Computed values

Ge2TeS [P21/c] was studied in r²SCAN+rVV10, where its G equals 15 GPa and its Young's modulus E equals 38 GPa.